Calculated properties

At the PBEsol on HSE06 geometries level, Ta on Zr's site next to a vacancy of O in monoclinic ZrO2 (P21/c) (charge 0, spin 1/2, on the O site with 4 Zr at a mean 2.21 Å, about C1 symmetry, nucleus: Zr with 6 O at 2.08 to 2.22 Å, 3.34 Å from the atom with the most spin) (remark: not checked against measurements) shows a ⁹¹Zr quadrupole coupling constant C<sub>Q</sub> of -42.0 MHz. At the LAK on r²SCAN geometries level, an In atom (bonded to 6 O; 3.98 Å from the defect) at an O vacancy holding one H (charge -1; as H on metal; the missing O was bonded to 1 In, 2 Ga and 1 Zn; nearest metals Zn at 1.9 Å, Ga at 1.9 Å, In at 2.5 Å, Ga at 2.9 Å and Ga at 3.1 Å) in amorphous InGaZnO4 (remark: such values missed their lab check, which had only other elements; a learned potential made the glass; it may ionize in a larger cell; metals trap two of the electrons, and in HSE06 such forms are almost never as stable as charge +1; includes a lasting rearrangement of the glass) shows a QCC C_Q for In-115 of 164 MHz. According to ωB97M-V/SMD//B3LYP-D4 with 12 explicit outer waters, the aqueous reduction half-cell reaction [TiF(OH)<sub>3</sub>(H<sub>2</sub>O)<sub>2</sub>] + H⁺ + e⁻ ⇌ [TiF(OH)<sub>2</sub>(H<sub>2</sub>O)<sub>3</sub>] (remark: the method's mean absolute error on like measurements is 0.19 V) has an E°_red (vs. SHE) of 0.05 V. According to RPBE on r²SCAN geometries, solute Co atoms in hexagonal HfB<sub>2</sub> (P6/mmm) (element-rich limits at μ<sub>i</sub> = μ<sub>i</sub>(pure element) or where a vacancy formation energy reaches zero, other compounds neglected) (remark: the same calculation in r2SCAN missed its lab check; may not be converged with the cell's size; this route is in doubt) has an equilibrium activation energy Q for diffusion via Hf vacancies in the Hf-rich limit, measured from its lowest-energy site of 11.89 eV and an equilibrium activation energy for diffusion by the Hf vacancy mechanism, relative to its most stable site (B-rich limit) of 5.87 eV. According to rev-vdW-DF2//r²SCAN+rVV10, the reaction La-O-H* + AlMe3 → La-O-AlMe2* + CH4 (next cycle's ligand exchange; following O-H* + LaCp3 → O-La(C5H5)2* + CpH and then O-La(C5H5)2* + H2O → O-La(C5H5)(OH)* + CpH and then O-La(C5H5)(OH)* + H2O → O-La(OH)2* + CpH; the grafted La is bonded to two O and two OH of the surface) on hydroxylated α-cristobalite SiO<sub>2</sub>(101) (single silanols, 4.9 OH/nm²) (1.63 nm² surface cell) (remark: r2SCAN+rVV10 missed its lab check on barriers; the starting surface has a lower form) has an activation energy E<sub>a</sub> measured from the adsorbed state of 1.05 eV, an E<sub>TS</sub> relative to the separated reactants of -0.72 eV and a reverse activation barrier E<sub>a</sub>,r with respect to the adsorbed products of 1.19 eV. According to PBEsol on rescaled r²SCAN geometries, the O-O pair (O off-centre on a vacant Ni site) in NiSi (Pnma) (MnP type structure, 96-site supercell, 2.24 Å apart, on lattice sites 3.85 Å apart, sharing 2 host neighbours, each O beside 3 Si) (remark: not checked against measurements; may include binding to the vacancy beside O) has a binding energy E<sub>b</sub> (positive values indicate an attractive interaction) of 0.474 eV. At the ωB97M-V/SMD//B3LYP-D4 with no outer waters level, [Ca(C<sub>3</sub>H<sub>2</sub>O<sub>4</sub>)(OH)(H<sub>2</sub>O)<sub>5</sub>]- (solvent: water) (capped trigonal prismatic, singlet, ligand bound by 1 carboxyl O; ligand, in any protonation state: malonate) shows a Ca charge in Knizia's intrinsic atomic orbital scheme of 1.77 e, a malonate group charge from IAO analysis of -1.72 e, an IAO charge on the hydroxide ligand of -0.73 e, an average net charge per water ligand from IAO population analysis of -0.06 e and an IAO charge on the most positive H of 0.418 e. According to harmonic transition-state theory on optB88-vdW//rev-vdW-DF2, the ligand-dissociation step Rh(cyclo[CCH<sub>2</sub>CH<sub>2</sub>CHCHCH<sub>2</sub>CH<sub>2</sub>CH])* ⟶ Rh* + cyclo[CCH<sub>2</sub>CH<sub>2</sub>CHCHCH<sub>2</sub>CH<sub>2</sub>CH]* at the Rh(100) surface (remark: the same calculation in rev-vdW-DF2 missed its lab check on barriers) has a log₁₀ of the forward rate constant k<sub>f</sub> (s⁻¹) at 200 °C of 2.3, a log₁₀ of the forward rate constant k<sub>f</sub> (s⁻¹) at 300 °C of 4.3, a log₁₀ of the forward rate constant k<sub>f</sub> (s⁻¹) at 400 °C of 5.6 and a common logarithm of the rate constant of the back reaction in s⁻¹ per site, at 300 °C and unit coverages of 5.4.